Computed values

Compound & System & Theory & Remark & Result \\
\hline
Ge(111) with one Cl bonded to every outermost Ge atom & etch step (*Ge)2GeCl2 → the surface without it + GeCl2(g) (GeCl2 leaving; once the site has reacted with 1 HCl), 1.25 nm² cell & r2SCAN+rVV10 & includes the strain of a crowded layer & Ge-Ge distance at the transition state (a bond that the reaction breaks, shorter of two) 3.19 Å; Ge-Ge distance at the transition state (a bond that the reaction breaks, longer of two) 3.20 Å; lower bound on the barrier's imaginary frequency along the reaction coordinate at the transition state 64 cm⁻¹ \\
Ge(001)-(2×1):H surface, apart from the reacting sites & reaction GeH4(g) → GeH3* + H* (dissociative adsorption; GeH3 goes to the Ge atom and H to the Sn atom) at the two atoms of one dimer (bare Ge and bare Sn), 2.56 nm² cell & r2SCAN+rVV10 & - & TS distance between the two Ge atoms that become bonded 3.07 angstrom; transition-state interatomic distance of the H–Sn bond made in the reaction 1.91 angstrom; d(Ge–H) at the TS (bond cleaved) 1.94 angstrom; lower bound on the size of the imaginary frequency along the reaction coordinate at the TS 481 cm⁻¹ \\
clean Si(001)-2×1 & reaction Ge2H6(g) → Ge2H5* + H* (dissociative adsorption) at the two atoms of one dimer (bare Ge and bare Ge), 2.36 nm² cell & r2SCAN+rVV10 & - & TS distance between the two Ge atoms that become bonded 3.00 angstrom; transition-state interatomic distance of the H–Ge bond made in the reaction 1.69 angstrom; d(Ge–H) at the TS (bond cleaved) 1.81 angstrom; lower bound on the size of the imaginary frequency along the reaction coordinate at the TS 243 cm⁻¹ \\